PET-OMAD-S (machine-learned potential) run on ZnCd4S4Se [P1], -0.5% uniaxial strain along [010] finished: total energy per atom referenced to zero strain = 0.107 meV/atom, uniaxial stress σ (positive in tension) = -0.274 GPa